First-principles data

4H-SiC [P63mc], +2% biaxial strain in the (11-20) plane, other dimensions held | EDIP (force field) | elastic strain energy: 14.31 meV per atom | mean in-plane stress σ∥ (positive = tensile): 10.78 GPa
WMoS2Se2 [P-6m2, No. 187], biaxially strained by +0.5% in the (0001) plane | PET-OMAD-S+D3(BJ) (machine-learned potential) | elastic strain energy: 0.791 meV per atom | mean in-plane stress σ∥ (positive = tensile): 1.396 GPa
ordered Si0.25Ge0.75 [P-4m2, No. 115], biaxially strained by -2% in the (001) plane | Tersoff (force field) | elastic strain energy: 8.724 meV per atom | mean in-plane stress σ∥ (positive = tensile): -3.245 GPa
Ru2Co2Zn2SiGe [P-4m2, No. 115], +4.5% [100]/[001] shear strain | DFT (PBEsol) | elastic strain energy: 7.223 meV per atom | shear stress σs: 4.327 GPa